Calculated properties

* rhombohedral Sc₂AsTe (R3̄m, rhombohedral): r2SCAN, from the Fermi surface mean plasma energy ħω_p 3.72 eV
* rhombohedral Ba₂ZnTeO₆ (R3̄m, rhombohedral): r2SCAN meta-GGA volume per atom 14 Å^3/atom
* rock-salt MnO: r2SCAN meta-GGA largest atomic magnetic moment 4.17 Bohr magnetons, saturation magnetization 0.00 T, energy gain of the FM state over the most stable alternative spin configuration -116.5 meV per magnetic atom; vs experimental value: ordered moment 4.7 μB (rock-salt, for Mn)
* Ti8O13 (R-3): r2SCAN+rVV10 net magnetization 0.0 Bohr magnetons per atom
* cubic Li₂PtIn (F4̄3m, cubic): r2SCAN meta-GGA spectral width of the hyperbolic region 0.00 eV, chroma C* 21, color coordinate L* 90, colour coordinate a* -4, b* color value (+ yellow, − blue) 20, lowest principal plasma energy 7.26 eV
* Tl2Cu2ZrTe4 (C2/m), (001) surface: r2SCAN+rVV10 electron work function 3.5 eV
* LiSc3Cu8 (R3m): r2SCAN meta-GGA line resistivity at 8 nm linewidth and 300 K (square cross-section, r2SCAN with any spin-orbit coupling correction) 39.2 uOhm cm, Drude transport lifetime τ_tr at T = 300 K 11.1 fs, electrical resistivity due to phonon scattering at 77 K in the Ziman approximation, using r2SCAN with any correction for spin-orbit interaction 4.18 uOhm cm, r2SCAN plasma frequency 4.02 eV, relative increase in electron-phonon resistivity with temperature at 300 K in r²SCAN (spin-orbit correction included, if any) 0.364 % per K, ratio of worst-direction to best-direction resistivity in r2SCAN, after any SOC correction 1.07
* tetragonal Zr₂TiO₆ (P4₂/mnm, tetragonal): r2SCAN meta-GGA computed E_g^dir 3.03 eV
* tetragonal MgHgSe₂ (100) surface (I4̄2d, tetragonal): r2SCAN+rVV10 surface energy σ 0.5 J m-2
* Ca2MgAl2Si3O12 (P-1): r2SCAN meta-GGA mass density 3.36 g/cm3, decomposition energy ΔE_d (compound minus competing phases) 6 meV atom⁻¹, E_coh 6.30 eV atom⁻¹
* triclinic Mn₁₃Fe₂ (P1̄, triclinic): r2SCAN meta-GGA net magnetization 0.0 Bohr magnetons per atom
* stannite-type Cu₂ZnSiTe₄: HSE06 with independent particles, at long wavelengths static birefringence Δn (HSE06, IPA) 0.092, n(0) (HSE06, IPA) 2.96
* monoclinic PrPt₈P₂ (C2/m, monoclinic): r2SCAN, harmonic highest frequency in the r²SCAN phonon dispersion 441 cm-1, r2SCAN frequency of the softest cell-doubling mode (imaginary shown as negative) 38 cm-1, upper bound over lower bound of the lowest forbidden phonon frequency range (DFT-r2SCAN, 1 if there is none) 1.6, RMS displacement of Pt along one axis at 0 K (r2SCAN) 0.03111 Å, ⟨F⟩_Pt (r²SCAN) 159 N/m, RMS displacement of Pt along one axis at 298 K (r2SCAN) 0.076 Å
* Sc5P4S (I4/m), (310) surface: r2SCAN meta-GGA surface energy σ 0.8 J m-2
* monoclinic LaTaO4 (P21/c): HSE06 hybrid DFT computed E_g^dir 5.24 eV, computed energy gap including spin-orbit interaction 5.08 eV, mass density 7.79 g/cm3, decomposition energy ΔE_d (compound minus competing phases) -54 meV atom⁻¹
* tetragonal Ag₂BeSnSe₄ (I4̄, tetragonal), temperature: 300, mass of: Ag, mass: 27.0: Boltzmann equation in r2SCAN, with Ag's mass set to 27 average lattice thermal conductivity at 300 K (BTE, r2SCAN) with the atomic mass of one element changed 1.54 W/(m K), largest principal value of the r2SCAN BTE lattice thermal conductivity tensor at 300 K with the mass of one element artificially altered 1.57 W/(m K), lattice thermal conductivity along the least conductive direction at 300 K (BTE, r2SCAN, one element's atomic mass modified) 1.47 W/(m K), lattice thermal conductivity anisotropy κ_max/κ_min at 300 K with one element's mass changed (BTE, r2SCAN) 1.07, r2SCAN BTE isotope-pure κ_ph at T = 300 K, averaged over directions, with one element assigned a different mass 1.55 W/(m K), mean relative phonon linewidth at 300 K (BTE, r2SCAN, one element's mass changed) 4.82 %
* monoclinic Ag₃FeV₂O₈ (C2/c, monoclinic): r2SCAN meta-GGA modulus of elasticity in shear 22 GPa, elastic modulus (E) 61 GPa
* rhombohedral Cd₄ZnO₅ (R3m, rhombohedral): r2SCAN meta-GGA volume per atom 15 Å^3/atom
* rhombohedral Pr₃ScO₆ (R3̄, rhombohedral): HSE06 hybrid DFT mass density 5.84 g/cm3, decomposition energy ΔE_d (compound minus competing phases) 19 meV atom⁻¹
* Mg4TeSe2S (R-3m): r2SCAN+rVV10 net magnetization 0.0 Bohr magnetons per atom
* tetragonal BaGeO₃ (I4₁/a, tetragonal): HSE06 hybrid DFT computed E_g^dir 3.41 eV, mass density 5.67 g/cm3, decomposition energy ΔE_d (compound minus competing phases) 202 meV atom⁻¹; vs experimental value: BaGeO3 (hexagonal): density 4.73 g/cm³
* orthorhombic SiAs₂: the Wannier-Mott model (on r2SCAN's masses and permittivity) Wannier-Mott exciton binding energy 0.033 eV, exciton Bohr radius (Wannier-Mott model) 21.1 Å
* GaMoF6 (R-3): HSE06 with independent particles, at long wavelengths static birefringence Δn (HSE06, IPA) 0.004, n(0) (HSE06, IPA) 1.52
* cubic Y₁₂Co₆Al (Im3̄, cubic): r2SCAN meta-GGA mass density 5.25 g/cm3, decomposition energy ΔE_d (compound minus competing phases) 19 meV atom⁻¹, E_coh 4.40 eV atom⁻¹, total density of states (TDOS) at E_F 0.74 per eV per atom